Simulation summary

crystal; space group; functional; result
orthorhombic ScPd₃Ga; Cmcm; r²SCAN; "free-carrier plasma energy without interband screening 4.88 eV; smallest principal value of unscreened ħω_p 3.72 eV; lowest plasmon energy ħω_pl 12.46 eV; solar absorptance αs (opaque) 41 %; visible light transmittance of a 10 nm film 32 %; width of the hyperbolic frequency range 0.00 eV"
hexagonal Hf₆Sn₂As; P6̄2m; r²SCAN; "free-carrier plasma energy without interband screening 2.40 eV; smallest principal value of unscreened ħω_p 1.52 eV; lowest plasmon energy ħω_pl 17.55 eV; solar absorptance αs (opaque) 44 %; visible light transmittance of a 10 nm film 20 %; width of the hyperbolic frequency range 0.00 eV"
orthorhombic LaAg₂; Imma; r²SCAN; "free-carrier plasma energy without interband screening 3.90 eV; smallest principal value of unscreened ħω_p 3.50 eV; lowest plasmon energy ħω_pl 10.09 eV; −Re(ε)/Im(ε) at a wavelength of 633 nm 0.88; solar absorptance αs (opaque) 34 %; visible light transmittance of a 10 nm film 40 %"
tetragonal Sr₂SnBiN; P4/mmm; r²SCAN+rVV10; "free-carrier plasma energy without interband screening 3.70 eV; smallest principal value of unscreened ħω_p 3.64 eV; lowest plasmon energy ħω_pl 8.98 eV; −Re(ε)/Im(ε) at a wavelength of 633 nm 0.41; solar absorptance αs (opaque) 45 %; visible light transmittance of a 10 nm film 38 %"